First-principles data

bcc Li (100) on top of hexagonal Ta5N6 (10-10) was studied in r²SCAN+rVV10, where its interfacial work of separation equals 2.65 J/m^2, its minimum atom–atom distance between film and substrate equals 1.90 Å and its work function difference (film minus the substrate) equals -1.02 eV.
bcc Cs (111) on top of fcc Cu (111) was studied in r²SCAN+rVV10, where its interfacial work of separation equals 1.06 J/m^2, its minimum atom–atom distance between film and substrate equals 3.16 Å and its work function difference (film minus the substrate) equals -2.93 eV.
Within r²SCAN+rVV10, monoclinic Ta2Se3 (10-1) on top of tetragonal Pd4S (001) is found to have an interfacial work of separation of 1.51 J/m^2, a minimum atom–atom distance between film and substrate of 2.39 Å and a work function difference (film minus the substrate) of -0.156 eV.
orthorhombic GeSe (100) on top of monoclinic TiS3 (001) was studied in r²SCAN+rVV10, where its interfacial work of separation equals 0.352 J/m^2, its minimum atom–atom distance between film and substrate equals 3.30 Å and its interface dipole potential step ΔV equals -0.324 eV.
B2 VTc (111) on top of cubic SrPd2 (111) was studied in r²SCAN+rVV10, where its interfacial work of separation equals 2.56 J/m^2, its minimum atom–atom distance between film and substrate equals 2.46 Å and its work function difference (film minus the substrate) equals 1.07 eV.
orthorhombic HfSi2 (021) on top of cubic TiN (100) was studied in r²SCAN+rVV10, where its interfacial work of separation equals 1.41 J/m^2, its minimum atom–atom distance between film and substrate equals 1.88 Å and its work function difference (film minus the substrate) equals 2.08 eV.
Pm-3m Ca3SnO(100) on Fm-3m RbBr(100) was studied in r²SCAN+rVV10, where its interfacial work of separation equals 0.362 J/m^2, its minimum atom–atom distance between film and substrate equals 2.87 Å and its interface dipole potential step ΔV equals 0.849 eV.
orthorhombic Gd3NbO7 (100) on top of monoclinic SrBi2O4 (100) was studied in r²SCAN+rVV10, where its interfacial work of separation equals 0.789 J/m^2, its minimum atom–atom distance between film and substrate equals 2.25 Å and its interface dipole potential step ΔV equals -0.0931 eV.
Im-3m Na(110) on P63/mmc Ta3AlC2(0001) was studied in r²SCAN+rVV10, where its interfacial work of separation equals 1.59 J/m^2, its minimum atom–atom distance between film and substrate equals 3.05 Å and its work function difference (film minus the substrate) equals -2.11 eV.
Within r²SCAN+rVV10, P-3m1 Ta2C(0001) on F-43m Li2AgSb(110) (remark: this method failed a lab check: work of separation) is found to have an interfacial work of separation of 2.69 J/m^2.
Within r²SCAN+rVV10, tetragonal PdHg (110) on top of fcc Cu (111) is found to have an interfacial work of separation of 2.66 J/m^2, a minimum atom–atom distance between film and substrate of 2.56 Å and a work function difference (film minus the substrate) of -0.487 eV.
fcc Cu (110) on top of orthorhombic Fe3Al2Si4 (010) was studied in r²SCAN+rVV10, where its interfacial work of separation equals 3.84 J/m^2, its minimum atom–atom distance between film and substrate equals 2.44 Å and its work function difference (film minus the substrate) equals 0.475 eV.
rhombohedral Sr2NBr (10-14) on top of trigonal ZrS2 (0001) was studied in r²SCAN+rVV10, where its interfacial work of separation equals 0.571 J/m^2, its minimum atom–atom distance between film and substrate equals 2.97 Å and its interface dipole potential step ΔV equals -2.13 eV.
Fm-3m Pb(100) on Pnma NaMgF3(101) was studied in r²SCAN+rVV10 (remark: this method failed a lab check: work of separation), where its interfacial work of separation equals 0.313 J/m^2.
rhombohedral MgAl2Se4 (0001) on top of rhombohedral RbLaO2 (0001) was studied in r²SCAN+rVV10, where its interfacial work of separation equals 0.182 J/m^2, its minimum atom–atom distance between film and substrate equals 3.78 Å and its interface dipole potential step ΔV equals 1.26 eV.
monoclinic CuAl (001) on top of rhombohedral RbTbS2 (10-14) was studied in r²SCAN+rVV10 (remark: this method failed a lab check: work of separation), where its interfacial work of separation equals 1.01 J/m^2.